First-principles data

HISS run on zinc-blende silicon carbide, point defect Zn_Si, total magnetization (μB): 2 for q = 0, 1 for q = -1 (remark: this method missed its lab check) finished: transition level above valence band (0/-1) = 1.01 eV, transition level below conduction band (0/-1) = 1.74 eV
r²SCAN+rVV10 run on interstitial Mo inside the layer in free-standing monolayer MoSi2N4 (remark: such values missed their lab check) finished: transition level above valence band (+2/+1) = -0.40 eV, transition level below conduction band (+2/+1) = 2.31 eV, transition level relative to the vacuum level (+2/+1) = -5.88 eV
r²SCAN with HSE06 band edges + a polaron self-interaction correction run on ordered inverse spinel zinc orthostannate (P4122, No. 91), point defect B_Sn (remark: the host's gap may be too narrow; the carriers probably lie mostly on the host's atoms; this method missed its lab check) finished: transition level above valence band (0/-1) = 1.45 eV, transition level below conduction band (0/-1) = 1.82 eV
DD-RSH-CAM + a hydrogenic model with r²SCAN's band mass run on cubic In4AsP3 (P-43m, No. 215), point defect Te_P, ordered alloy (remark: this method missed its lab check) finished: transition level above valence band (+1/0) = 1.18 eV, transition level below conduction band (+1/0) = 0.00 eV
r2SCAN run on zinc-blende SiGe, V_Si-Sb_Si, atomically ordered alloy, net magnetization 1 μB/cell (q = 0), 2 μB/cell (q = -1) (remark: the same atoms are lower as another defect; the spin is unsure; this method missed its lab check) finished: transition level above valence band (0/-1) = 0.31 eV, transition level below conduction band (0/-1) = 0.46 eV
HSE06 run on cadmium telluride, point defect Sn_Cd (remark: spin-orbit coupling matters here, and is left out) finished: transition level above valence band (+2/+1) = 0.66 eV, transition level below conduction band (+2/+1) = 0.92 eV, transition level above valence band (+1/0) = 0.98 eV, transition level below conduction band (+1/0) = 0.60 eV [measured: CdTe (F-43m): defect level above the valence band 0.8 eV (for Sn, deep donor, Sn2+/3+ level), defect level below the conduction band 0.85 eV (for Sn, deep donor, Cd site)]
DD-RSH-CAM run on tetragonal GaAlSb2 (P-4m2, No. 115), point defect Ag_i, ordered alloy (remark: a lower state may be missing; the guest may have taken a host atom's site; spin-orbit coupling matters here, and is left out; less sure for a partly filled d or f shell; this method missed its lab check) finished: transition level above valence band (+1/-1) = 0.99 eV, transition level below conduction band (+1/-1) = 0.17 eV
r2SCAN run on C (Fd-3m), Al on C's site next to Al on C's site, in its lowest form at each charge finished: transition level above valence band (+1/0) = 0.21 eV, pressure coefficient of the transition level's height above the valence band (+1/0) = 2 meV/GPa, pressure coefficient of the transition level's depth below the conduction band (+1/0) = 4 meV/GPa